Calculated properties

Calculations on K2HgSiS4 in C2 with r2SCAN + spin-orbit coupling yield a valence-band spin-splitting energy of 7 meV, a k-linear spin-splitting coefficient of the valence band of 0.11 eV Å and a CB spin splitting of 0.00 meV.

With r2SCAN + spin-orbit coupling, we obtain for Cs2Li3GaS4 in Ibam, No. 72 a valence-band spin-splitting energy of 0.00 meV, a k-linear spin-splitting coefficient of the valence band of 0.00 eV Å, a CB spin splitting of 0.00 meV and a spin-splitting coefficient α_CB of 0.00 eV Å.

Calculations on SnGeS2 in Pmn21 with r2SCAN + spin-orbit coupling yield a valence-band spin-splitting energy of 0.00 meV and a CB spin splitting of 72 meV.

With r2SCAN + spin-orbit coupling, we obtain for La6Ti2O5S8 in P21/m a valence-band spin-splitting energy of 0.00 meV, a k-linear spin-splitting coefficient of the valence band of 0.00 eV Å, a CB spin splitting of 0.00 meV and a spin-splitting coefficient α_CB of 0.00 eV Å.

Calculations on SrTi2F10 in C2/c, No. 15 with r2SCAN + spin-orbit coupling yield a valence-band spin-splitting energy of 0.00 meV, a k-linear spin-splitting coefficient of the valence band of 0.00 eV Å, a CB spin splitting of 0.00 meV and a spin-splitting coefficient α_CB of 0.00 eV Å.

With r2SCAN + spin-orbit coupling, we obtain for Li2BaHfCl8 in C2/m, No. 12 a valence-band spin-splitting energy of 0.00 meV, a k-linear spin-splitting coefficient of the valence band of 0.00 eV Å, a CB spin splitting of 0.00 meV and a spin-splitting coefficient α_CB of 0.00 eV Å.

Calculations on C14H12Br2S3 in P2_12_12, No. 18 with r2SCAN + spin-orbit coupling yield a valence-band spin-splitting energy of 0.00 meV and a CB spin splitting of 0.00 meV.

Calculations on Li3YBi2Se6 in C2/m, No. 12 with r2SCAN + spin-orbit coupling yield a valence-band spin-splitting energy of 0.00 meV, a k-linear spin-splitting coefficient of the valence band of 0.00 eV Å, a CB spin splitting of 0.00 meV and a spin-splitting coefficient α_CB of 0.00 eV Å.

With r2SCAN + spin-orbit coupling, we obtain for YNbO4 in C2/m, No. 12 a valence-band spin-splitting energy of 0.00 meV, a k-linear spin-splitting coefficient of the valence band of 0.00 eV Å, a CB spin splitting of 0.00 meV and a spin-splitting coefficient α_CB of 0.00 eV Å.

Calculations on C22H14O3 in P-1, No. 2 with r2SCAN + spin-orbit coupling yield a valence-band spin-splitting energy of 0.00 meV, a k-linear spin-splitting coefficient of the valence band of 0.00 eV Å, a CB spin splitting of 0.00 meV and a spin-splitting coefficient α_CB of 0.00 eV Å.

With r2SCAN + spin-orbit coupling, we obtain for Li5TcO6 in C2/m, No. 12 a valence-band spin-splitting energy of 0.00 meV, a k-linear spin-splitting coefficient of the valence band of 0.00 eV Å, a CB spin splitting of 0.00 meV and a spin-splitting coefficient α_CB of 0.00 eV Å.

Calculations on Hg(PF6)Cl in C2 with r2SCAN + spin-orbit coupling yield a valence-band spin-splitting energy of 8 meV, a CB spin splitting of 9 meV and a spin-splitting coefficient α_CB of 0.32 eV Å.

With r2SCAN + spin-orbit coupling, we obtain for Bi2ZnSe4 in C2/m, No. 12 a valence-band spin-splitting energy of 0.00 meV, a k-linear spin-splitting coefficient of the valence band of 0.00 eV Å, a CB spin splitting of 0.00 meV and a spin-splitting coefficient α_CB of 0.00 eV Å.

Calculations on Cs4OF2 in Pbam, No. 55 with r2SCAN + spin-orbit coupling yield a valence-band spin-splitting energy of 0.00 meV, a k-linear spin-splitting coefficient of the valence band of 0.00 eV Å, a CB spin splitting of 0.00 meV and a spin-splitting coefficient α_CB of 0.00 eV Å.

With r2SCAN + spin-orbit coupling, we obtain for LaBiSe3 in Cmcm, No. 63 a valence-band spin-splitting energy of 0.00 meV, a k-linear spin-splitting coefficient of the valence band of 0.00 eV Å, a CB spin splitting of 0.00 meV and a spin-splitting coefficient α_CB of 0.00 eV Å.

With r2SCAN + spin-orbit coupling, we obtain for PtTiS4 in C2/m, No. 12 a valence-band spin-splitting energy of 0.00 meV, a k-linear spin-splitting coefficient of the valence band of 0.00 eV Å, a CB spin splitting of 0.00 meV and a spin-splitting coefficient α_CB of 0.00 eV Å.

With r2SCAN + spin-orbit coupling, we obtain for BaZr(BO3)2 in R-3c, No. 167 a valence-band spin-splitting energy of 0.00 meV, a k-linear spin-splitting coefficient of the valence band of 0.00 eV Å, a CB spin splitting of 0.00 meV and a spin-splitting coefficient α_CB of 0.00 eV Å.

Calculations on KTiPSe5 in C2/m, No. 12 with r2SCAN + spin-orbit coupling yield a valence-band spin-splitting energy of 0.00 meV, a k-linear spin-splitting coefficient of the valence band of 0.00 eV Å, a CB spin splitting of 0.00 meV and a spin-splitting coefficient α_CB of 0.00 eV Å.

With r2SCAN + spin-orbit coupling, we obtain for C24H24N4O4Si in P-1, No. 2 a valence-band spin-splitting energy of 0.00 meV, a k-linear spin-splitting coefficient of the valence band of 0.00 eV Å, a CB spin splitting of 0.00 meV and a spin-splitting coefficient α_CB of 0.00 eV Å.

With r2SCAN + spin-orbit coupling, we obtain for K6WP4 in P63mc a valence-band spin-splitting energy of 0.00 meV and a CB spin splitting of 0.00 meV.

With r2SCAN + spin-orbit coupling, we obtain for RbAuSe in Cmcm, No. 63 a valence-band spin-splitting energy of 0.00 meV, a k-linear spin-splitting coefficient of the valence band of 0.00 eV Å, a CB spin splitting of 0.00 meV and a spin-splitting coefficient α_CB of 0.00 eV Å.

With r2SCAN + spin-orbit coupling, we obtain for KAgSeCl6 in P312 a valence-band spin-splitting energy of 25 meV, a k-linear spin-splitting coefficient of the valence band of 0.16 eV Å and a CB spin splitting of 180 meV.

With r2SCAN + spin-orbit coupling, we obtain for C16H15NO4S in P-1, No. 2 a valence-band spin-splitting energy of 0.00 meV, a k-linear spin-splitting coefficient of the valence band of 0.00 eV Å, a CB spin splitting of 0.00 meV and a spin-splitting coefficient α_CB of 0.00 eV Å.

With r2SCAN + spin-orbit coupling, we obtain for Ba4TiP4 in P4_2/nmc, No. 137 a valence-band spin-splitting energy of 0.00 meV, a k-linear spin-splitting coefficient of the valence band of 0.00 eV Å, a CB spin splitting of 0.00 meV and a spin-splitting coefficient α_CB of 0.00 eV Å.